{"compound": "Cu2YMg4", "space_group": "R-3m", "method": "r²SCAN", "a [Å]": 4.832, "unit-cell edge length c [Å]": 20.47, "density [g/cm³]": 3.769, "average nearest-neighbor distance ⟨dNN⟩ [Å]": 2.671, "min. internuclear distance [Å]": 2.605}
{"compound": "CaAg3In", "space_group": "I4mm", "system": "(100) surface, 6.2 Å film", "method": "r2SCAN+SOC", "density of electronic states g(E) within roughly 0.2 eV on either side of the Fermi level [states/eV per atom]": 0.537}
{"compound": "BiSn4Te5 (110)", "space_group": "I4/m", "system": "21.1 Å thick film", "method": "optB86b-vdW", "work function [eV]": 3.9}
{"compound": "Si2Se", "system": "isolated sheet", "method": "r²SCAN", "ionization potential [eV]": 4.9}